formula & symmetry & theory & ΔE$_{f}$ [eV/atom] \\
\hline
hexagonal Hf$_{3}$N & #182 & DFT (r2SCAN) & -1.1 \\
tetragonal AlNi$_{2}$Hf$_{2}$Sb & #122 & r2SCAN+rVV10 & -0.7 \\